Computed values

crystal	symmetry	case	method	result
Mn4RhS8	R3m	temperature: 300	DFT-r2SCAN	share of the heat-carrying phonons' scattering that is by four-phonon collisions at 300 K by the Boltzmann equation in r2SCAN 2.8 %; free path beyond which half of the heat is carried at 300 K by the Boltzmann equation in r2SCAN 56.9 nm
Ba3Sn2	P4/mbm	temperature: 300	DFT-r2SCAN	share of the heat-carrying phonons' scattering that is by four-phonon collisions at 300 K by the Boltzmann equation in r2SCAN 10.7 %; free path beyond which half of the heat is carried at 300 K by the Boltzmann equation in r2SCAN 13.0 nm
CuGeAsTe	Pmn21	temperature: 300	DFT-r2SCAN	share of the heat-carrying phonons' scattering that is by four-phonon collisions at 300 K by the Boltzmann equation in r2SCAN 11.6 %; free path beyond which half of the heat is carried at 300 K by the Boltzmann equation in r2SCAN 99.9 nm; rise in the lattice thermal conductivity in r2SCAN at 300 K with one isotope of each element 2.3 %
Ge3Te4	C2/m	temperature: 300	r2SCAN+rVV10	share of the heat-carrying phonons' scattering that is by four-phonon collisions at 300 K by the Boltzmann equation in r2SCAN 10.7 %; free path beyond which half of the heat is carried at 300 K by the Boltzmann equation in r2SCAN 19.2 nm
beryllium diphosphide	I41/amd	temperature: 300	r2SCAN+rVV10	share of the heat-carrying phonons' scattering that is by four-phonon collisions at 300 K by the Boltzmann equation in r2SCAN 6.7 %; free path beyond which half of the heat is carried at 300 K by the Boltzmann equation in r2SCAN 287.4 nm
Ac2Ga2Te	R-3m	-	r2SCAN+D4	share of the heat-carrying phonons' scattering that is by four-phonon collisions at 300 K by the Boltzmann equation in r2SCAN 5.0 %; free path beyond which half of the heat is carried at 300 K by the Boltzmann equation in r2SCAN 55.2 nm
Sc2SiS	R-3m	temperature: 300, grain: 20	DFT-r2SCAN	share of the heat-carrying phonons' scattering that is by four-phonon collisions at 300 K by the Boltzmann equation in r2SCAN 8.8 %; free path beyond which half of the heat is carried at 300 K by the Boltzmann equation in r2SCAN 25.2 nm
Mo3N2	C2/m	temperature: 300	DFT-r2SCAN	share of the heat-carrying phonons' scattering that is by four-phonon collisions at 300 K by the Boltzmann equation in r2SCAN 2.4 %; free path beyond which half of the heat is carried at 300 K by the Boltzmann equation in r2SCAN 57.6 nm
Ba3AlO5	Pnma	temperature: 300	DFT-r2SCAN	share of the heat-carrying phonons' scattering that is by four-phonon collisions at 300 K by the Boltzmann equation in r2SCAN 5.9 %; free path beyond which half of the heat is carried at 300 K by the Boltzmann equation in r2SCAN 17.4 nm
Nd3GaTe2	C2/m	temperature: 300	DFT-r2SCAN	share of the heat-carrying phonons' scattering that is by four-phonon collisions at 300 K by the Boltzmann equation in r2SCAN 9.9 %; free path beyond which half of the heat is carried at 300 K by the Boltzmann equation in r2SCAN 40.0 nm
MnTaO4	P21/c	temperature: 300	DFT-r2SCAN	share of the heat-carrying phonons' scattering that is by four-phonon collisions at 300 K by the Boltzmann equation in r2SCAN 14.9 %; free path beyond which half of the heat is carried at 300 K by the Boltzmann equation in r2SCAN 8.2 nm
Y2AuSe	R-3m	temperature: 300	DFT-r2SCAN	share of the heat-carrying phonons' scattering that is by four-phonon collisions at 300 K by the Boltzmann equation in r2SCAN 7.0 %; free path beyond which half of the heat is carried at 300 K by the Boltzmann equation in r2SCAN 29.8 nm
α-copper indium selenide	-	temperature: 300	DFT-r2SCAN	share of the heat-carrying phonons' scattering that is by four-phonon collisions at 300 K by the Boltzmann equation in r2SCAN 19.3 %; free path beyond which half of the heat is carried at 300 K by the Boltzmann equation in r2SCAN 296.8 nm
Bi2FeO6	P-1	temperature: 300	DFT-r2SCAN	share of the heat-carrying phonons' scattering that is by four-phonon collisions at 300 K by the Boltzmann equation in r2SCAN 8.8 %; free path beyond which half of the heat is carried at 300 K by the Boltzmann equation in r2SCAN 26.3 nm
Sn3Te4	R-3m	temperature: 300	r2SCAN+rVV10	share of the heat-carrying phonons' scattering that is by four-phonon collisions at 300 K by the Boltzmann equation in r2SCAN 8.6 %; free path beyond which half of the heat is carried at 300 K by the Boltzmann equation in r2SCAN 15.7 nm
rock-salt yttrium monoarsenide	Fm-3m	temperature: 300, grain: 20	DFT-r2SCAN	share of the heat-carrying phonons' scattering that is by four-phonon collisions at 300 K by the Boltzmann equation in r2SCAN 19.7 %; free path beyond which half of the heat is carried at 300 K by the Boltzmann equation in r2SCAN 69.4 nm